Computed values

Compound & Space group & Case & Method & Remark & Vertical photoionization energy (hole release from charge +5) [eV] \\
\hline
monoclinic HfO2 & P21/c & Br on O's site, on the O site with 3 Hf neighbours at a mean 2.08 Å, net spin 0 μB at charge +5 and 1 μB at charge +4 & HISS & it has rearranged away from the named sites; a lower electronic state was found; one charge is never the lowest (negative U); an unsure charge correction; the host also self-traps holes; such values missed their lab check & 3.14 \\